DFT results

Crystal & Space group & Case & Functional & Remark & Result \\
\hline
(111)-oriented cubic AuSn$_{2}$ surface & #225 & 7.7 Å film & WC & - & DOS near E$_{F}$ (about ±0.2 eV) 0.446 states/eV per atom \\
KNa3Te2O6 & P-3 & - & PBEsol & - & enthalpy of formation -1.51 eV/atom \\
(001)-oriented cubic ReSTe surface & #216 & 5.0 Å film & PBEsol & - & surface energy 0.67 J/m2 \\
(010)-oriented orthorhombic PtPd$_{3}$Ni$_{2}$Si$_{3}$ surface & #38 & 5.3 Å film & PBEsol & - & surface energy 2.15 J/m2 \\
orthorhombic K$_{2}$AuSb & #63 & - & SCAN & doubtful: it includes the strain energy of another functional's geometry & enthalpy of formation -0.63 eV/atom \\
Au1 Cr1 S2 (11$\bar{2}$0) surface & R$\bar{3}$m & 5.3 Å thick film & PBE & - & largest on-site spin moment 3.050 μB \\
In3AlP4 & P3m1 & (11-20) surface, 6.1 Å film & HSE06@PBE & - & VBM depth below vacuum 5.97 eV \\
(100)-oriented tetragonal In$_{2}$AlSb$_{3}$ surface & #119 & 4.5 Å film & PBEsol & - & VBM depth below vacuum 4.86 eV \\
(11$\bar{2}$0)-oriented trigonal NiTeSe surface & #156 & 5.5 Å film & PBEsol & - & calculated VBM–CBM gap 0.00 eV \\
orthorhombic ordered Ga$_{0.75}$Al$_{0.25}$As & #38 & Ge dopant on an Al site (GeAl), 16.7% Ge & PBEsol & - & lattice parameter a 4.035 Å; b 8.059 Å; cell length c 11.41 Å; average nearest-neighbor distance at the 4-coordinate dopant site 2.475 Å; relative change in volume per atom 0.826 % \\
TiTaSi4 & F222 & (110) surface, 6.2 Å film & PBEsol & - & mean nearest-neighbour distance 2.441 Å; film thickness measured between the outermost atomic centers 5.553 Å; minimum nearest-neighbour distance 2.374 Å \\
(110)-oriented orthorhombic ordered Hf$_{0.5}$Ti$_{0.5}$O$_{2}$ surface & #26 & 10.7 Å film & LDA & - & conduction band minimum below the vacuum level 4.64 eV \\